formula	space group	case	theory	result
Si₃C₂Sn	P3m1	pressurized to 12 GPa	PBEsol	average volume per atom 13.9 A^3/atom
ScTaMoIr	F-43m	-	PBEsol	formation energy from the elements -0.44 eV per atom